Computed values

Task: estimate the RPBE result for S diffusion along the Σ27 (115)[1-10] symmetric tilt grain boundary in fcc Cu (remark: the same calculation in r2SCAN missed its lab check).
Answer: S_Cu–V_Cu pair migration barrier along [1-10] 0.56 eV, S_Cu–V_Cu pair migration barrier along [55-2] 0.60 eV, Em of the S interstitial/interstitialcy along [1-10] 0.28 eV and Em of the S interstitial/interstitialcy along [55-2] 1.14 eV